First-principles data

Calculations on BiAg$_{3}$Te$_{4}$ in I$\bar{4}$2m, #121 with hybrid DFT (HSE06) yield a theoretical band-gap energy of 0.00 eV.
Calculations on W2MoS5Te in P3m1 with DFT-LDA yield a theoretical band-gap energy of 0.28 eV.
Experimentally, unstrained Bi (R-3m) has a smallest direct gap of 0.01 eV (0 K, L-point gap of a semimetal, indirect band overlap). Calculations on alpha-elemental bismuth (+1.5% uniaxial strain along [1-100]) with HSE12s yield a theoretical band-gap energy of 0.00 eV.
In experiments on Ge2Sc (ZrSi2 type), the band gap is 0 eV (a metal, no gap). With HISS, we obtain for Ge$_{2}$Sc in Fmmm, #69 a theoretical band-gap energy of 0.00 eV.
Calculations on Ru$_{2}$NbTi in P4/mmm, #123 with hybrid DFT (HSE06) yield a theoretical band-gap energy of 0.00 eV.
With hybrid DFT (HSE06), we obtain for Ga$_{2}$MgGeN$_{4}$ in I$\bar{4}$2m, #121 (on the lattice of MgAl2GeN4) a theoretical band-gap energy of 3.83 eV.
With HISS+SOC, we obtain for AlInCdTe$_{4}$ in I$\bar{4}$, #82 a theoretical band-gap energy of 2.01 eV.
With DFT-LDA, we obtain for Zr4CdSiC2 in P-6m2 a theoretical band-gap energy of 0.00 eV.
Calculations on Al$_{3}$PtWTi in Amm2, #38 (-3% uniaxial strain along [010]) with PBEsol+DMFT yield a theoretical band-gap energy of 0.00 eV.
Calculations on InYS$_{3}$ in Pnma, #62 with DFT (r2SCAN) yield a theoretical band-gap energy of 2.13 eV.
With DD-RSH-CAM, we obtain for NaLa2TaO6 in P21/c (+1.5% shear strain between [010] and [100]) a theoretical band-gap energy of 7.10 eV.
Calculations on Ni$_{2}$Mo in Cmcm, #63 (on the lattice of MoRh2) with hybrid DFT (HSE06) yield a theoretical band-gap energy of 0.00 eV.
Calculations on Ga$_{2}$Mg$_{4}$BaSi in P4/mmm, #123 with hybrid DFT (HSE06) yield a theoretical band-gap energy of 0.00 eV.
With sX-LDA, we obtain for Mg$_{4}$RbP$_{2}$As in P4/mmm, #123 a theoretical band-gap energy of 1.39 eV.
With PBE0-1/3, we obtain for ordered AlP$_{0.5}$As$_{0.5}$ in P$\bar{4}$m2, #115 (at 4 GPa) a theoretical band-gap energy of 2.96 eV.
With r2SCAN-L, we obtain for YBa$_{3}$ in P4/mmm, #123 a theoretical band-gap energy of 0.00 eV.